Computed values

crystal  symmetry  method  result
Rb2NpI2Cl4  I4/mmm  r2SCAN+U  field gradient Vzz (Rb) 1.28 ×10²¹ V/m²; field gradient's asymmetry (Rb) 0.00; quadrupole coupling size (Rb) 4.13 MHz; highest NQR line (Rb) 2.07 MHz; field gradient Vzz (I) 12.3 ×10²¹ V/m²; field gradient's asymmetry (I) 0.00
Bi12ZnO20  I23  r²SCAN  field gradient Vzz (Bi) -63.5 ×10²¹ V/m²; field gradient's asymmetry (Bi) 0.18; quadrupole coupling size (Bi) 648 MHz; highest NQR line (Bi) 108 MHz; field gradient Vzz (Zn) 0.00 ×10²¹ V/m²
NScZr<sub>4</sub>  C2/c  r²SCAN  field gradient Vzz (Sc) 2.28 ×10²¹ V/m²; field gradient's asymmetry (Sc) 0.02; quadrupole coupling size (Sc) 12.1 MHz; highest NQR line (Sc) 2.59 MHz; field gradient Vzz (N) -0.57 ×10²¹ V/m²; field gradient's asymmetry (N) 0.46
Cs<sub>2</sub>O<sub>8</sub>P<sub>2</sub>V  Pnma  r2SCAN+U  field gradient Vzz (V) 8.19 ×10²¹ V/m²; field gradient's asymmetry (V) 0.02; quadrupole coupling size (V) 10.3 MHz; highest NQR line (V) 2.21 MHz; field gradient Vzz (P) 5.91 ×10²¹ V/m²; field gradient's asymmetry (P) 0.72